Computed values

Rb2CuAuCl6 (space group I4/mmm)
functional: PBEsol+DMFT
largest lasting moment of a d shell in the paramagnet: 0.000 μB
largest instantaneous moment of a d shell: 0.244 μB

AgCuAl6 (space group Fm-3m), cobalt at the copper position, sublattice concentration 1/4
functional: PBEsol+DMFT
largest lasting moment of a d shell in the paramagnet: 0.229 μB
largest instantaneous moment of a d shell: 1.408 μB

titanite-type CaGe2O5 (space group C2/c), Co substituting for Ca, 1 in 4
functional: PBEsol+DMFT
largest lasting moment of a d shell in the paramagnet: 2.963 μB
largest instantaneous moment of a d shell: 2.971 μB

ZrCo2P2(100) (space group I4/mmm), 5.5-Å-thick slab
functional: PBEsol+DMFT
largest lasting moment of a d shell in the paramagnet: 0.179 μB
largest instantaneous moment of a d shell: 1.375 μB
mass enhancement of the quasiparticles: 1.276

Fe8Pt7Sb (space group I4/mmm), middle pair
functional: PBEsol+DMFT
largest lasting moment of a d shell in the paramagnet: 2.661 μB
largest instantaneous moment of a d shell: 2.857 μB

Sr3CaFePtO8 (space group Amm2)
functional: PBEsol+DMFT
largest lasting moment of a d shell in the paramagnet: 3.780 μB
largest instantaneous moment of a d shell: 3.921 μB

NbW2Mo3 (space group Cmmm), neutral vacant tungsten site, 36-atom supercell
functional: PBEsol+DMFT
largest lasting moment of a d shell in the paramagnet: 0.094 μB
largest instantaneous moment of a d shell: 1.766 μB

YCo2Ge2 (space group P4/nmm), (100) surface, 4.0 Å film
functional: PBEsol+DMFT
largest lasting moment of a d shell in the paramagnet: 0.335 μB
largest instantaneous moment of a d shell: 1.469 μB
mass enhancement of the quasiparticles: 1.468

BaMnNiP2 (space group I-4m2), cadmium at the manganese position, sublattice concentration 1/5
functional: PBEsol+DMFT
largest lasting moment of a d shell in the paramagnet: 1.037 μB
largest instantaneous moment of a d shell: 2.210 μB

Fe4CoB2Si (space group Fmmm), phosphorus at the boron position, sublattice concentration 1/8
functional: PBEsol+DMFT
largest lasting moment of a d shell in the paramagnet: 1.072 μB
largest instantaneous moment of a d shell: 1.984 μB

MnCu2Zn6(010) (space group C2/m), 5.7-Å-thick slab
functional: PBEsol+DMFT
remark: not the ground state
largest lasting moment of a d shell in the paramagnet: 3.557 μB
largest instantaneous moment of a d shell: 3.656 μB

Ni2AgAl3(110) (space group P4/mmm), 4.1-Å-thick slab
functional: PBEsol+DMFT
largest lasting moment of a d shell in the paramagnet: 0.043 μB
largest instantaneous moment of a d shell: 0.932 μB
mass enhancement of the quasiparticles: 1.129